DFT results

r2SCAN meta-GGA run on PrTiN2 (space group Pmmn) finished: volume = 13.7 Å³/atom
r2SCAN meta-GGA run on Mg₇NbPr₂₄ (space group P4/mmm) (remark: 4f moments left out; the magnetic order is undecided) finished: net moment = 0.00 μB/atom
r²SCAN+rVV10 run on Zr3Cu4Ge2 (space group P-62m) finished: energy of formation = -0.54 eV/atom
r2SCAN meta-GGA run on Ba2InOsO6 (space group Fm-3m) finished: density = 8.03 g/cm³, energy above competing phases = -49 meV/atom, cohesive energy = 5.39 eV/atom
r²SCAN+rVV10 run on MnPS₃ (space group C2/m), (001)-oriented surface finished: surface energy = 0.14 J/m2
r2SCAN meta-GGA run on CaGaSm (space group P6₃/mmc), (112̄4)-oriented surface (remark: on (11−24), N next to Ca and Sm, H to Ga and Sm) finished: energy of NH3's fragments side by side in r2SCAN = -2.14 eV
HSE06 hybrid DFT run on Ca₄GeN₄ (space group P2₁/c) finished: computed least direct gap = 2.46 eV
r2SCAN meta-GGA run on La₂₇Pt₁₇Si (space group P1) finished: largest atomic moment = 0.02 μB, magnetisation = 0.01 T, size of the spin polarisation at Fermi level = 1 %